First-principles data

Formula; Symmetry; System; Functional; Remark; Result; measured
Sn2WCrS8; -; sheet, +1.5% biaxial strain in its plane; optB86b-vdW; doubtful; work function 4.0 eV; -
NdAuAl4Ge2; R-3m; +2% biaxial strain in the (10-10) plane, other dimensions held; GGA-PBE; -; "spin polarisation near the Fermi level 69.02 %; largest spin moment on one atom 3.402 μB; energy relative to the unstrained cell 8.051 meV/atom; mean in-plane stress, positive in tension 3.072 GPa"; -
CsRbAl₂BrCl₅; Imm2; -; DFT-LDA; -; volume 27 Å³/atom; -
ZnRuP2; R3m; -; GGA-PBE; -; "density of states within about 0.2 eV of the Fermi level 0.702 states/eV per atom; mean Fermi velocity 3.840 10⁵ m/s"; -
tetragonal TlInSe₂; -; -; DFT-LDA; -; theoretical band gap 0.2 eV; band gap 1.1 eV
RuCoSi₄; R-3m; -; GGA-PBE; -; density of states within about 0.2 eV of the Fermi level 0.359 states/eV per atom; -
BiSbS3; R3m; -; MACE-MPA-0+D3(BJ) (machine-learned potential); -; energy of formation -0.4 eV/atom; -
Ca₂TiZrO₆; P4/mmm; -; DFT-LDA; doubtful: it includes the strain energy of another functional's geometry; energy of formation -3.4 eV/atom; -
ordered Sn₀.₇₅Si₀.₂₅O₂; Cmmm; (100) biaxial strain, ε = +3%; GLLB-SC; -; hole mass (harmonic mean over directions) 1.835 m_e; -
ordered Hf₀.₅Ti₀.₅N; Pmmn; ε_biax = -3% in the (001) plane, all other strains zero; GGA-PBEsol; -; density of states within about 0.2 eV of the Fermi level 0.340 states/eV per atom; -
rock-salt ZnO; Fm-3m; -; GGA-PBE; -; theoretical smallest direct gap 2.311 eV; ZnO (wurtzite, P63mc): band gap 3.37 eV (bulk)
rhombohedral As; -; -; DFT-LDA; doubtful: it includes the strain energy of another functional's geometry; energy relative to the Cmce structure -55.89 meV/atom; -